At the GGA-PBEsol level, ordered Y2OsNiSi0.5Ge3.5 [Cm] shows an E_f of -0.6 eV per atom.
According to GGA-PBEsol, ordered CuAl0.5Ga0.5O2 [Imm2] has a mixing enthalpy with respect to P63/mmc CuAlO2 and P63/mmc CuGaO2 of 7.803 meV per atom.
According to GGA-PBEsol, the (11-20) surface of Ga3AlAs4 [P3m1] (8.0 Å film) has an ionisation energy of 5.3 eV.
According to r²SCAN, a neutral argon interstitial in barium niobium oxide BaNb5O8 [P4/m] (28-atom cell, μ_i = μ_i(pure element)) has a formation energy of 7.1 eV.
At the HSE level, a neutral Ga vacancy (5-fold site) in CaNiGa6 [P4/mmm] (32-atom cell, from the pure elements) (remark: doubtful: it includes the strain energy of another functional's geometry) shows a formation energy of 0.7 eV.
According to r2SCAN+SOC, a neutral La-on-Rh antisite in LaRh2Zn3 [P6/mmm] (36-atom cell, from the pure elements) (remark: doubtful: it includes the strain energy of another functional's geometry) has a formation energy of 2.3 eV.
At the PET-OMAD-S (machine-learned potential) level, a bismuth substitutional on germanium (site 8 of 12) in ordered Sn0.125Ge0.75Si0.125 [P3m1] (1 in every 36 substituted) shows an energy of substitution of 0.9 eV.
According to LDA, a slab model of the (11-20) surface of calcium silver gold arsenide Ca2AgAuAs2 (thickness of about 9 Å, with substitution of the outermost Ag by Hg) (remark: doubtful) has an E_vac − E_F of 4.2 eV.
According to HSE, the (010) surface of Zr2TiGeO8 [Cmmm] (10.0 Å film) has a γ_surf of 1.0 J/m2.
According to vdW-DF2, the (010) face of hafnium niobium iridium oxide HfNb2IrO8 [Cmmm] (10.2 Å thin film) (remark: doubtful: the run may have ended in a false, metastable or unconverged electronic or spin state) has a N(E) within ~0.2 eV of E_F of 0.168 states/eV per atom.
According to GGA-PBEsol, the dysprosium silver silicide DyAgSi [P-62m] has a spin polarization around the Fermi energy of -89.15 % and a largest single-site spin moment (m_max) of 4.750 Bohr magnetons.
At the PET-OMAD-S (machine-learned potential) level, the Ca-Au-Bi compound Ca2Au3Bi [P6/mmm] shows a G_H of 19.61 GPa, a Hill-averaged Young's modulus of 53.02 GPa, a C11 of 122.2 GPa, a C12 of 93.31 GPa, a C13 of 31.81 GPa and a C33 of 57.60 GPa.